Calculated properties

Crystal & Space group & Theory & Incompressibility [GPa] \\
\hline
wurtzite SiGe & P63mc & PW91 & 74 \\